{"formula": "InMe3 adsorbed on InP(100)-(2×2), ending in P dimers with one H each", "case": "coverage 0.72 per nm², reacted: split into InC2H6 (on P) and CH3 (on P), 1 In-C bond opened", "xc": "r2SCAN+rVV10", "remark": "not checked against measurements; other products may be lower", "reactive adsorption energy from the gas (negative if exothermic) [eV]": -2.26}
{"formula": "3R-MoS₂", "sg": "R3m, rhombohedral", "case": "erbium at the molybdenum position (Er_Mo), using elemental reference phases for the atomic chemical potentials", "xc": "hybrid DFT (HSE06)", "remark": "a hybrid suits this metal reservoir poorly; the guest's 4f shell is frozen; not checked against measurements", "formation energy for E_F in the middle of the band gap [eV]": 0.50, "favored charge state for the Fermi level at the gap center [e]": -2, "formation energy in the -1 charge state with the Fermi level at the valence band maximum [eV]": 1.16, "formation energy in the -2 charge state with the Fermi level at the valence band maximum [eV]": 1.80, "formation energy in the -3 charge state with the Fermi level at the valence band maximum [eV]": 2.94}
{"formula": "thermal MoSi₂ ALD cycle MoO₂Br₂/purge/SiH₃Cl/purge on Si-terminated hex-MoSi₂(101̄1)", "case": "doses: 10 Pa for 2 s then 100 Pa for 10 s, with 5 s purges", "xc": "a mean-field microkinetic model on r2SCAN+rVV10//rev-vdW-DF2 (worse than guessing on published processes)", "remark": "this model missed its lab check; some by-products' volatility is assumed; saturation is unsure, as dense layers rebuild the surface; no growth of MoSi2, with solid SiO2 favoured; that may be false, as this functional puts deposition too far uphill", "net Mo growth per cycle at 100 °C [atoms/nm²]": 0.00, "net Si growth per cycle at 100 °C [atoms/nm²]": 0.00, "net Mo growth per cycle at 200 °C [atoms/nm²]": 0.00, "net Si growth per cycle at 200 °C [atoms/nm²]": 0.059, "net Mo growth per cycle at 300 °C [atoms/nm²]": 0.00, "net Si growth per cycle at 300 °C [atoms/nm²]": 0.00}
{"formula": "the aqueous cleavage of the Si-Si bond of Si(OH)2-Si on an edge of a ten-atom cage cut from silicon and capped with H, as on a (100) face (a cluster model of silicon) by F⁻ with NH4⁺", "case": "3 further explicit waters, etchant at 1 mol/L, its parts already together, associative path", "xc": "ωB97M-V/C-PCM//B3LYP-D4", "remark": "this method missed its lab check", "ΔG(separated reactants → product complex) at 25 °C [kJ mol⁻¹]": -64.8}